First-principles data

* trigonal BeSe (P-3m1): sX-LDA m_h* (harmonic average over directions) 0.465 m₀